First-principles data

formula, method, shortest interatomic distance across the interface [Å], interface dipole potential step ΔV [eV]
"film of Ag(110) (Fm-3m) on BaSnO₃(110) (Pm-3m), lattice match 2", r2SCAN+rVV10, 2.24, -0.466